DFT results

crystal & system & method & charge gap of the paramagnetic DMFT solution [eV] & largest long-lived local moment along one axis in paramagnetic DMFT [μ_B] & largest instantaneous local magnetic moment along one axis from DMFT [μ_B] \\
\hline
Ruddlesden-Popper Sr$_2$CoO$_4$ & double counting: following, kelvin: 600 & PBEsol+DMFT at 600 K, paramagnetic & 0.0 & 1.9 & 2.24 \\